Simulation summary

r2SCAN run on ScPd6Sn in P4/mmm finished: cell volume per atom = 16 Å3/atom
r2SCAN+U run on La2NiHfO6 in P21/c finished: cell volume per atom = 13 Å3/atom
r2SCAN run on GeSi6N4 in P21 finished: cell volume per atom = 14 Å3/atom
r2SCAN+rVV10 run on tetragonal AgTa₃₅Te₅Se₅ in I4 finished: cell volume per atom = 20 Å3/atom
r2SCAN+rVV10 run on tetragonal SnTeO₄F₂ in P4̄2₁m, nonmagnetic calculation finished: cell volume per atom = 12 Å3/atom
r2SCAN run on rhombohedral Zr₄Tl₂N₃ in R3̄m finished: cell volume per atom = 16 Å3/atom
r2SCAN run on monoclinic NiSr₄Ba in C2/c finished: cell volume per atom = 48 Å3/atom
r2SCAN run on trigonal Ba₂₄RhB₈O₂₄P₇ in P3̄m1 finished: cell volume per atom = 22 Å3/atom
r2SCAN+rVV10 run on monoclinic AlZn₂SbN₄ in Pc finished: cell volume per atom = 12 Å3/atom
r2SCAN run on Bi2Cu4Sc3O6 in P-3m1 finished: cell volume per atom = 15 Å3/atom
r2SCAN run on tetragonal NiScBN in P4/nmm finished: cell volume per atom = 10 Å3/atom
r2SCAN run on LiPO3NH3 in R3 finished: cell volume per atom = 10 Å3/atom